Within HSE06, the (110) surface of Cs2PtH3F3 [Fmm2] (6.2 Å film) is found to have an electron affinity of 2.2 eV.

a h-magnesium oxide(11-20) slab (5.2 Å film) was studied in PBE, where its electron affinity equals 2.3 eV. Experimentally, MgO (Fm-3m) has an electron affinity of 1.2 eV.